| Formula | Symmetry | Case | Theory | Computed band gap [eV] |
|---|---|---|---|---|
| monoclinic MgAlSiN₃ | P2₁, #4 | - | vdW-DF-cx | 4.23 |
| cubic CaZnAg₄ | F-43m, #216 | fixed CaMgAg₄ cell | HSE06 | 0.00 |
| orthorhombic Mg₂ZnS₂Se | Cmc2₁, #36 | - | HSE06 | 3.78 |
| monoclinic La₆Te₄SO | C2/m, #12 | under 8 GPa | HSE06 | 0.00 |